amorphous SiO2 with a surface OH density of 4.1 nm⁻², band of the rock of CH3 bonded to C (mixed with the C-C stretch of CH2 bonded to C and Si; wag of CH2 bonded to C and Si; one mode per cell) at the reacting site after the step O-H* + Si(nPr)Cl3 → O-Si(nPr)Cl2* + HCl, computational cell 1.5 nm² in area by PBEsol (remark: not checked against measurements; one small patch, and a learned potential made the glass; the product may have lower forms) -> infrared intensity (per cell, field normal to the surface) 2.9 km/mol
AlN(10-10) with 1 ML NH2 atop surface Al and 1 ML H atop surface N (one per site), band of the antisymmetric deformation of CH3 bonded to C (mixed with the antisymmetric deformation of CH3 bonded to N; scissor of CH2 bonded to C and N; 5 modes per cell) at the reacting site after the step N-H* + Hf(NEtMe)4 → N-Hf(NEtMe)3* + HNEtMe, computational cell 0.9 nm² in area by r²SCAN+rVV10 (remark: not checked against measurements; noisy force constants; the product may have lower forms) -> infrared intensity (per cell, field normal to the surface) 3.6 km/mol